Computed values

When Co4In3Sn2Sb in P3m1, No. 156 is calculated with GGA-PBEsol, the DOS near EF (about ±0.2 eV) is 0.839 states/eV per atom.
When MgTaCo2 in Fm-3m, No. 225 (cell parameters taken from MgZrCo2) is calculated with r2SCAN+SOC, the DOS near EF (about ±0.2 eV) is 0.390 states/eV per atom, the highest spin magnetic moment among all atomic sites is 0.936 μB and the maximum absolute m_orb over all atomic sites is 0.035 μB.